HfTi₆Sn₄ in #166, (101̄1)-oriented surface, t_film = 4.8 Å / HISS / average DOS within approximately ±0.2 eV of the Fermi level 0.401 states/eV per atom